First-principles data

At the r²SCAN level, S migration by the interstitial mechanism in W in Im-3m (at the highest saddle for diffusion in three dimensions, S next to 6 W) shows a shortest sulfur-tungsten distance of 2.12 Å, a distance from S to the nearest ideal W lattice site of 1.65 Å and a site-to-site distance d for the S jump of 0.76 Å.